DFT results

At the RPBE on r2SCAN geometries level, vacancy-mediated Os diffusion in Ni2Si (dinickel silicide) (space group Pnma, No. 62) (replacing nickel, paired with a nickel vacancy, b the shortest and c the longest axis) (remark: not checked against measurements) shows a vacancy–solute binding energy, positive for attraction of 0.15 eV.
At the PBEsol on r2SCAN geometries level, vacancy-mediated Sc diffusion in RuAl (ruthenium aluminide) (space group Pm-3m, No. 221) (on the Al sublattice, in a pair with one Al vacancy) (remark: not checked against measurements; a structure wasn't relaxed in its final electronic state; the vacancy wasn't relaxed in its final electronic state; in the lowest pair an atom of Ru has filled the Al vacancy and left its own site empty) shows a vacancy–solute binding energy, positive for attraction of 0.17 eV.
At the RPBE on r2SCAN geometries level, Hf migration by the vacancy mechanism in RuSi (space group Pm-3m) (on Ru's site, paired with a vacancy of Ru) (remark: not checked against measurements; may not be converged with the cell's size) shows a vacancy–solute binding energy, positive for attraction of 0.30 eV.
According to DFT-r2SCAN, Au migration by the vacancy mechanism in VN (space group P-6m2) (on V's site, paired with a vacancy of V) (remark: not checked against measurements; a structure wasn't relaxed in its final electronic state) has a vacancy–solute binding energy, positive for attraction of 0.89 eV.
According to optB86b-vdW on r2SCAN geometries, vacancy-mediated Os diffusion in MoC (molybdenum monocarbide) (space group P-6m2, No. 187) (on the C sublattice, in a pair with one C vacancy) (remark: not checked against measurements; the host rearranges differently round the pair and the lone vacancy) has a vacancy–solute binding energy, positive for attraction of 1.38 eV.
At the PBEsol on r2SCAN geometries level, vacancy-mediated Ni diffusion in Ru-Al compound Ru2Al3 (space group I4/mmm, No. 139) (on the Al sublattice, in a pair with one Al vacancy) (remark: not checked against measurements; a lower resting form in this method isn't counted) shows a vacancy–solute binding energy, positive for attraction of 0.10 eV.
According to optB86b-vdW on r2SCAN geometries, vacancy-mediated Os diffusion in TiC (titanium monocarbide) (space group Fm-3m, No. 225) (on the Ti sublattice, in a pair with one Ti vacancy) (remark: not checked against measurements) has a vacancy–solute binding energy, positive for attraction of 0.61 eV.
According to optB86b-vdW on r2SCAN geometries, vacancy-mediated Si diffusion in Sc-Al compound ScAl (space group Pm-3m, No. 221) (starting from an Si_Sc–V_Sc pair, whose minimum-energy arrangement puts Si on the Al sublattice) (remark: not checked against measurements; may not be converged with the cell's size; the host rearranges differently round the pair and the lone vacancy) has a vacancy–solute binding energy, positive for attraction of 0.48 eV.
According to RPBE on r2SCAN geometries, vacancy-mediated Rh diffusion in WC (tungsten carbide) (space group P-6m2, No. 187) (on the C sublattice, in a pair with one C vacancy) (remark: not checked against measurements; the host rearranges differently round the pair and the lone vacancy) has a vacancy–solute binding energy, positive for attraction of 1.11 eV.
According to PBEsol on r2SCAN geometries, K migration by the vacancy mechanism in Nb4N3 (space group I4/mmm) (on Nb's site, paired with a vacancy of Nb) (remark: not checked against measurements; the host rearranges differently round the pair and the lone vacancy) has a vacancy–solute binding energy, positive for attraction of 0.34 eV.
According to RPBE on r2SCAN geometries, vacancy-mediated Ni diffusion in AuAl2 (purple gold) (space group Fm-3m, No. 225) (on the Al sublattice, in a pair with one Al vacancy) (remark: not checked against measurements) has a vacancy–solute binding energy, positive for attraction of 0.33 eV.
At the optB86b-vdW on r2SCAN geometries level, vacancy-mediated Zr diffusion in Pd2Si (palladium silicide) (space group P-62m, No. 189) (on the Pd sublattice, in a pair with one Pd vacancy) (remark: not checked against measurements; the whole cell distorts, so it may depend on the cell's size) shows a vacancy–solute binding energy, positive for attraction of 0.17 eV.